Calculations on V3BiSb [R-3m, #166] with DFT (r2SCAN) (remark: doubtful: the cell and its end members may not have kept one structure) yield a ΔE_mix vs. R-3m V3Sb2 and R-3m V3Bi2 of 27.44 meV atom⁻¹.

Calculations on V6BiSb3 [R3m, #160] with optB86b-vdW (remark: doubtful: it includes the strain energy of another functional's geometry) yield a ΔE_mix vs. R-3m V3Sb2 and R-3m V3Bi2 of 13.76 meV atom⁻¹.